{"formula": "clean GaSb(110)", "case": "reaction Te(C2H5)2(g) → TeC2H5* + C2H5* (dissociative adsorption; TeC2H5 goes to the Sb atom and C2H5 to the Ga atom) at two bonded surface atoms (bare Ga and bare Sb), 1.58 nm² cell", "xc": "r2SCAN+rVV10", "interatomic distance of the newly created Te-Sb bond in the reaction product [Å]": 2.90, "interatomic distance of the newly created C-Ga bond in the reaction product [Å]": 2.01}